DFT results

Compound & Symmetry & System & Theory & Workfunction [eV] \\
\hline
LaPdSi3 & I4mm & (110) surface & r²SCAN & 3.93 \\